Compound  Symmetry  Functional  Result
In₅BN₆  #156  r²SCAN  density 6.534 g/cm³; mean distance to the nearest neighbour 2.012 Å; lattice constant a 3.436 Å; lattice constant c 16.63 Å; mean distance from the In site to its 4 nearest neighbours 2.137 Å
CuLiFBr  #156  GGA-PBEsol  density 4.048 g/cm³; mean distance to the nearest neighbour 2.071 Å; lattice constant a 4.097 Å; lattice constant c 4.780 Å; mean distance from the F site to its 4 nearest neighbours 2.217 Å
TaTiO₄  #31  GGA-PBE  density 7.062 g/cm³; mean distance to the nearest neighbour 1.979 Å; lattice constant a 3.013 Å; lattice constant b 9.578 Å; lattice constant c 4.772 Å; mean distance from the Ta site to its 6 nearest neighbours 2.037 Å
TaTi₃Si₈  #8  GGA-PBE  density 5.239 g/cm³; mean distance to the nearest neighbour 2.506 Å; lattice constant a 7.093 Å; lattice constant b 7.203 Å; lattice constant c 7.042 Å; β of the conventional cell 104.6 °